adsorbate-free In2O3(111) (bixbyite), top In atom (originally bonded to 5 O) carrying 3 Cl and 2 THF (the surface has 3 H on its O atoms), 1.78 nm² surface cell
functional: r²SCAN+rVV10
remark: a state may be metastable
displacement of the In atom toward the vacuum: 2.56 angstrom